Relaxed structures from a DFT study of these cases:
- the reaction Sn(SCH3)* + F* + CH3SH(g) → Sn(SCH3)2* + HF(g) at a top Sn atom (originally bonded to 5 O and 1 F) on fluorinated rutile SnO2(110), with 9.3 F per nm²
- the reaction Sn(SCH3)2* + 2 F* → Sn vacancy + SnF2(SCH3)2(g) at a top Sn atom (originally bonded to 5 O and 1 F) on fluorinated rutile SnO2(110), with 9.3 F per nm²
- the reaction Sn* + 4 F* → Sn vacancy + SnF4(g) at a top Sn atom (originally bonded to 5 O and 1 F) on fluorinated rutile SnO2(110), with 9.3 F per nm²
- the reaction Sn* + 4 F* + 2 CH3SH(g) → Sn vacancy + SnF2(SCH3)2(g) + 2 HF(g) at a top Sn atom (originally bonded to 5 O and 1 F) on fluorinated rutile SnO2(110), with 9.3 F per nm²
- a top Sn atom (originally bonded to 5 O and 1 F) carrying 1 SCH3 (the surface has 1 F fewer) on fluorinated rutile SnO2(110), with 9.3 F per nm²
- a top Sn atom (originally bonded to 5 O and 1 F) carrying 2 SCH3 (the surface has 2 F fewer) on fluorinated rutile SnO2(110), with 9.3 F per nm²

They can include metastable forms and reference structures, such as a clean host or a free molecule. Learned potentials proposed many of the starting structures, and made any amorphous part.

A slab (C2F22H6O84S2Sn48), relaxed in r2SCAN+rVV10 with the first 78 atoms held:
164
Lattice="11.7086 0 0 4.0184 10.9974 0 0 0 35" pbc="T T F"
F 2.622 1.834 6.001
F 5.241 3.667 6.001
F 7.865 5.499 6.001
F 10.487 7.33 6.001
F 13.108 9.16 6
F 4.019 10.996 6
F 7.162 0.92 6.77
F 9.783 2.751 6.77
F 12.404 4.586 6.769
F 3.317 6.419 6.77
F 5.939 8.251 6.77
F 8.559 10.085 6.769
Sn 11.705 0.003 7.896
Sn 2.618 1.837 7.897
Sn 5.239 3.67 7.898
Sn 7.86 5.502 7.898
Sn 10.481 7.336 7.897
Sn 13.102 9.168 7.897
O 9.626 0.187 8.003
O 4.697 1.655 8.011
O 12.247 2.02 8.004
O 7.318 3.487 8.01
O 3.159 3.853 8.006
O 9.939 5.321 8.011
O 5.781 5.686 8.006
O 12.56 7.154 8.012
O 8.402 7.519 8.005
O 3.473 8.987 8.01
O 11.023 9.352 8.005
O 6.094 10.82 8.011
Sn 5.851 0.004 8.1
Sn 8.472 1.837 8.101
Sn 11.093 3.67 8.098
Sn 13.714 5.503 8.1
Sn 4.627 7.336 8.1
Sn 7.248 9.169 8.099
O 7.161 0.921 9.353
O 9.782 2.755 9.352
O 12.402 4.587 9.352
O 3.316 6.42 9.352
O 5.937 8.254 9.352
O 8.558 10.087 9.352
O 11.704 0.006 9.982
O 2.617 1.838 9.983
O 5.239 3.671 9.983
O 7.86 5.503 9.983
O 10.481 7.336 9.983
O 13.102 9.17 9.983
Sn 1.308 0.92 11.277
Sn 3.929 2.753 11.277
Sn 6.55 4.586 11.278
Sn 9.171 6.419 11.278
Sn 11.792 8.252 11.277
Sn 14.413 10.085 11.277
O 9.217 0.772 11.363
Sn 7.162 0.921 11.416
O 5.106 1.071 11.364
O 11.839 2.604 11.364
Sn 9.783 2.753 11.415
O 7.727 2.903 11.363
O 2.751 4.437 11.364
Sn 12.404 4.586 11.414
O 10.348 4.736 11.364
O 5.373 6.27 11.362
Sn 3.317 6.42 11.415
O 12.969 6.569 11.362
O 7.994 8.103 11.363
Sn 5.938 8.252 11.415
O 3.882 8.402 11.363
O 10.614 9.936 11.362
Sn 8.559 10.085 11.415
O 6.503 10.235 11.362
O 11.706 0.004 12.594
O 2.618 1.837 12.595
O 5.239 3.671 12.595
O 7.86 5.504 12.595
O 10.482 7.336 12.595
O 13.102 9.169 12.594
O 7.158 0.921 13.401
O 9.774 2.721 13.452
O 12.414 4.579 13.458
O 3.327 6.406 13.463
O 5.935 8.264 13.462
O 8.573 10.102 13.47
Sn 2.62 1.838 14.625
Sn 5.253 3.672 14.613
Sn 10.486 7.322 14.631
Sn 4.019 10.988 14.636
O 9.666 0.132 14.717
O 4.66 1.702 14.686
O 12.274 1.977 14.704
O 7.307 3.552 14.688
Sn 11.086 3.657 14.729
O 3.179 3.823 14.714
O 9.908 5.334 14.667
Sn 7.865 5.516 14.655
O 5.813 5.672 14.711
O 12.55 7.17 14.68
O 8.422 7.493 14.689
O 3.444 9.007 14.713
Sn 13.087 9.164 14.657
O 11.042 9.297 14.677
O 6.077 10.853 14.696
Sn 5.894 0.032 14.79
Sn 8.428 1.804 14.769
Sn 13.714 5.498 14.791
Sn 4.63 7.342 14.777
Sn 7.264 9.179 14.761
O 7.153 0.942 16.013
O 9.791 2.724 16.027
O 12.369 4.555 16.088
O 3.327 6.42 16.083
O 5.944 8.291 16.092
O 8.561 10.118 16.087
O 2.634 1.815 16.706
O 5.243 3.726 16.654
O 10.488 7.256 16.662
O 13.068 9.095 16.749
O 4.061 10.959 16.716
O 7.875 5.565 16.774
Sn 3.931 2.82 17.89
F 7.774 3.062 17.879
Sn 6.491 4.658 17.949
F 10.63 9.837 17.912
Sn 1.331 0.898 17.969
Sn 9.79 2.597 18.023
Sn 11.782 8.113 18.015
Sn 14.382 10.079 17.956
O 11.85 2.517 18.135
O 2.757 4.41 18.055
O 5.374 6.299 18.079
Sn 9.226 6.429 18.073
O 12.982 6.506 18.064
O 8.022 8.139 18.141
O 3.849 8.442 18.107
Sn 8.604 10.099 18.117
O 9.338 0.723 18.245
Sn 12.376 4.541 18.174
O 10.259 4.585 18.211
Sn 3.31 6.425 18.16
Sn 5.935 8.296 18.17
O 6.555 10.297 18.196
O 5.001 1.109 18.27
F 2.576 1.909 19.285
O 5.398 3.497 19.251
F 7.813 5.452 19.344
O 10.499 7.32 19.292
F 13.061 9.141 19.304
F 4.112 10.937 19.313
F 9.287 10.401 20.038
Sn 5.866 1.597 20.073
F 12.424 4.438 20.091
F 3.348 6.337 20.073
F 5.967 8.269 20.084
S 8.252 1.866 20.594
H 3.121 3.606 21.139
H 7.542 4.08 21.379
C 7.971 3.188 21.829
H 4.677 4.218 21.759
C 3.88 3.497 21.91
S 4.495 1.775 22.006
H 8.963 3.424 22.212
H 7.344 2.815 22.637
H 3.423 3.665 22.885
